Calculated properties

At the PBE level, the (1 1 0) Fe₃CoB₂ surface (space group Fmm2) (d_slab = 7.2 Å) shows a surface energy γ of 2.62 J/m2.
At the PET-OMat-S+D3(BJ) (machine-learned potential) level, the (1 1 0) zinc-blende GaAs surface (space group F-43m) (d_slab = 10.2 Å) shows a surface energy γ of 0.80 J/m2. Experiment gives it a surface energy of 0.86 J/m² (zinc-blende, (110) face).
According to PBEsol, the (010) surface of InGaAlP3 (space group Cm) (5.9 Å film) has a surface energy γ of 0.89 J/m2.
At the r2SCAN level, the (0001) α-Ti surface (d_slab = 7.0 Å) shows a surface energy γ of 2.26 J/m2. In the lab, Ti (P63/mmc) shows a mean surface energy of 1.7 J/m².
At the PBEsol level, the (11-20) InGaNSb surface (space group R3m) (d_slab = 9.7 Å) shows a surface energy γ of 0.33 J/m2.
At the PBE level, the (100) surface of Pt2Ni3 (space group C2/m) (11.2 Å film) shows a surface energy γ of 2.05 J/m2.
According to SevenNet-0+D3(BJ) (machine-learned potential), the (1 1 0) Ca₃BN₃ surface (space group P4/mmm) (d_slab = 10.0 Å) has a surface energy γ of 0.77 J/m2.
At the LDA level, the (0 0 1) YB₁₂ surface (space group Fm-3m) (d_slab = 7.5 Å) (remark: doubtful: it includes the strain energy of another functional's geometry) shows a surface energy γ of 3.99 J/m2.
At the PBEsol level, the (11-20) surface of AlBN2 (space group P3m1) (8.6 Å film) shows a surface energy γ of 1.02 J/m2.
According to PBEsol, the (10-10) surface of HfZr (space group R-3m) (5.4 Å film) has a surface energy γ of 1.74 J/m2.
At the MS2 level, the (11-20) wurtzite AlSb surface (space group P6₃mc) (d_slab = 10.9 Å) (remark: doubtful: it includes the strain energy of another functional's geometry) shows a surface energy γ of 0.64 J/m2.
According to r2SCAN, the (1 1 0) TiWAgCu₂ surface (space group I4mm) (d_slab = 7.7 Å) has a surface energy γ of 1.84 J/m2.
At the PBE level, the (110) surface of CoTi (space group Pm-3m) (8.3 Å film) (remark: doubtful: it includes the strain energy of another functional's geometry) shows a surface energy γ of 1.74 J/m2.
At the PBE level, the (11-20) TiTaSi₂ surface (space group R-3m) (d_slab = 3.6 Å) shows a surface energy γ of 1.74 J/m2.
At the LDA level, the (010) surface of Ge2STe (space group Cm) (4.0 Å film) (remark: doubtful: it includes the strain energy of another functional's geometry) shows a surface energy γ of 0.40 J/m2.
According to PET-OMAD-S (machine-learned potential), the (10-10) Al₂InGaO₆ surface (space group P-3m1) (d_slab = 8.2 Å) has a surface energy γ of 1.12 J/m2.